Calculated properties

an extra Li atom in organosilicate glass (SiCOH) with CH2 as a quarter of its bridges (charge +1, mean over cells) was studied in r2SCAN (remark: the glass is a bond-switching model), where its Bader net charge q_B of Li at the top of the migration barrier equals 0.93 e, its transition-state total magnetic moment for migration equals 0 μB, its shortest interatomic distance to Li at the migration transition state equals 2.03 Å and its network deformation energy of the glass in the activated state of the diffusion hop equals 0.53 eV.